| compound | case | functional | remark | mean ICOHP of the intact back bonds to F before the modification (lifted surface Al bonded to 1 F of the added atoms) [eV] | mean ICOHP of the intact back bonds to F after the modification (lifted surface Al bonded to 1 F of the added atoms) [eV] |
|---|---|---|---|---|---|
| rearranged form of fluorinated α-Al2O3(1-102), with terminal F and bridging F, after adsorbing 1.6 HF per nm² | 1.22 nm² surface cell | r2SCAN+rVV10 | a rebuilt layer, which a real surface needn't reach; from a provisional projection | -5.30 | -5.76 |